Calculated properties

We ran HSE06 on r2SCAN geometries on an O atom (bonded to 1 In and 2 Zn; 3.78 Å from the defect) at interstitial H (charge -1; as a hydroxyl; nearest metals Ga at 2.4 Å, In at 2.7 Å, Ga at 2.7 Å, In at 2.9 Å and Ga at 3.2 Å) in amorphous InGaZnO4 (cooled at 3 K/ps) (remark: such values missed their lab check; a learned potential made the glass; it may ionize in a larger cell; metals trap two of the electrons, and in HSE06 such forms are almost never as stable as charge +1) and found that its ¹⁷O NMR quadrupolar coupling parameter C_Q is 4.90 MHz.